Calculated properties

[RPBE] Sc2SeTe2 (P-6m2, #187), under biaxial strain of +1% in the (0001) plane (remark: doubtful: the gap is so narrow that the bands may be crossed or inverted): calculated smallest direct gap = 0.729 eV
[LDA] ordered Hg0.5Cd0.5S (P63mc, #186), [0001], [11-20] shear strain component = +2.25%: strain-induced change in total energy = 0.517 meV atom⁻¹, shear component of the stress tensor = 0.305 GPa